Calculated properties

Formula; Space group; System; Theory; Remark; Result
orthorhombic potassium niobate; -; C_O defect (6-fold site), 1 out of 18; HSE06; -; "calculated largest gap near EF 2.272 eV; calculated ε(lowest unoccupied) − ε(highest occupied) 2.272 eV; total spin moment ms of the cell 2 μ_B"
La2PdAgGe2; P-6m2, No. 187; (11-20) surface plane, 4.4 Å thick layer; r2SCAN; -; average DOS within approximately ±0.2 eV of the Fermi level 0.962 states/eV per atom
NbSn2S6; C2/m, No. 12; -; HSE06+D3(BJ); -; average DOS within approximately ±0.4 eV of the Fermi level 0.163 states/eV per atom
Y2NbIr3; P63/mmc; Ta substituting for Nb, 1 in 6; HSE06; -; average DOS within approximately ±0.4 eV of the Fermi level 0.518 states/eV per atom
InCrO2; R-3m, No. 166; -; HSE06; doubtful; calculated Eg 0.76 eV
CoV; P6_3/mmc, No. 194; (10-10) surface plane, 4.1 Å thick layer; PBEsol; -; work function Φ 4.57 eV
silver tetracyanoborate (AgBC4N4); P-43m, No. 215; Mo_Ag defect, 1 out of 4; HSE06; doubtful: the run may have ended in a false, metastable or unconverged electronic or spin state; calculated ε(lowest unoccupied) − ε(highest occupied) 0.441 eV
ThCuAsO; P4/nmm, No. 129; -; SG4; -; lowest zone-center optical phonon frequency (negative if imaginary) 80.73 1/cm
KAgCl3; C2/c, No. 15; Ag_i⁰ defect, 30 atoms/cell; PBEsol; doubtful; total spin moment ms of the cell 0.999 μ_B
lithium hexafluorostannate (Li2SnF6); P4_2/mnm, No. 136; Va_F⁰ defect (site 1 of 2), 36 atoms/cell; DD-RSH-CAM; doubtful; calculated largest gap near EF 4.991 eV
In; I4/mmm; Bi substituting for In, 1 in 32; HSE06; -; average DOS within approximately ±0.4 eV of the Fermi level 0.373 states/eV per atom
MgCd2SSe2; Cmc21; (010) surface, 7.3 Å film; HSE06; -; calculated Eg 2.79 eV
Y6ZnSe5; C2/m, No. 12; Va_Se⁰ defect (site 2 of 3), 36 atoms/cell; r2SCAN; -; average DOS within approximately ±0.4 eV of the Fermi level 0.378 states/eV per atom
SrAgAl3Ga3; P4mm, No. 99; -; LDA; -; average DOS within approximately ±0.4 eV of the Fermi level 0.273 states/eV per atom
FePtPdNi5; P4/mmm, No. 123; Co_Ni defect (next to 4 Fe and 8 Ni), 1 out of 20; PBEsol; -; substitution energy 0.11 eV
rock-salt lead polonide; -; (001) surface plane, 13.1 Å thick layer; WC; doubtful: it includes the strain energy of another functional's geometry; surface energy 0.20 J/m2
ThPbI6; P-31c, No. 163; -; r2SCAN; -; "mean electronic dielectric constant ε∞ 4.958; direction-averaged n(0) 2.227"
CoPTe; Pmn2_1, No. 31; (100) surface plane, 9.0 Å thick layer; LDA; doubtful: it includes the strain energy of another functional's geometry; surface energy 1.20 J/m2
Zr2GaC; R-3m, No. 166; -; PBEsol; -; average DOS within approximately ±0.4 eV of the Fermi level 0.382 states/eV per atom
Zn4Al; C2/m, No. 12; -; HSE06; -; mean atomic volume 15.5 Å3/atom
Rb2TeBr4I2; I4/m; neutral I vacancy, 36-atom cell, from the pure elements; PBEsol; -; formation enthalpy 1.37 eV
Cu2HfP2; P-3m1; (10-11) surface, 8.6 Å film; HSE06; -; average DOS within approximately ±0.2 eV of the Fermi level 0.320 states/eV per atom
TaWMo4; Cmmm; (100) surface, 8.9 Å film; MS-PBEl; -; work function Φ 4.54 eV
V6IrGa; Pm-3, No. 200; Ge_Ga defect, 1 out of 4; rMS-RPBEl; -; average DOS within approximately ±0.4 eV of the Fermi level 0.928 states/eV per atom